First-principles data

[MGGAC] PrAsTe (space group Pnma): highest spin moment of any atom = 1.899 μB
[r2SCAN] NiTaO4 (space group I41md), (110) surface, 9.3 Å film: highest spin moment of any atom = 1.002 μB
[HISS] BaLaFeO4 (space group I4mm): highest spin moment of any atom = 4.154 μB
[PBEsol] manganese sulfide (MnS) (space group I-4m2): highest spin moment of any atom = 3.784 μB [expt.: MnS (α, Fm-3m): ordered moment 5 μB (for Mn, low temperature, neutron diffraction)]
[HSE06] barium cobaltite (BaCoO3) (space group Cmcm), (1 0 0) surface, 8.5 Å slab: highest spin moment of any atom = 2.199 μB
[mBEEF] rhombohedral CrCl3 (space group R-3), sheet, 2 layers: highest spin moment of any atom = 3.008 μB
[r²SCAN+D3(BJ)] CuH6N2Br (space group C2/c), Ge(N), 1/12 substitution: highest spin moment of any atom = 0.248 μB
[r2SCAN] CsFeMo2O8 (space group P-3), V(O)^0 (4-fold site), 36 atoms/cell (remark: not the ground state): highest spin moment of any atom = 3.952 μB
[TPSS] MgCd2CuO4 (space group Cmmm): highest spin moment of any atom = 0.571 μB
[PBEsol] Rb2NaRuF6 (space group Fm-3m), V(F)^0, 30 atoms/cell (remark: doubtful): highest spin moment of any atom = 1.349 μB
[r2SCAN] Zr5Fe4Co (space group P4/mmm), (110) surface, 6.6 Å film: highest spin moment of any atom = 2.567 μB
[HSE06] Nb3VO8 (space group C2/m): highest spin moment of any atom = 2.494 μB
[PBEsol] NiTi2O5 (space group Cmcm), (001) surface, 14.8 Å film: highest spin moment of any atom = 1.508 μB
[r²SCAN+rVV10] InMnVF6 (space group P312): highest spin moment of any atom = 4.404 μB
[PBEsol+U] V2AgO6 (space group P-1), (100) surface, 13.8 Å film: highest spin moment of any atom = 0.394 μB
[PBEsol] beta′-molybdenum trioxide, In(Mo) (site 1 of 2), 1/8 substitution: highest spin moment of any atom = 0.613 μB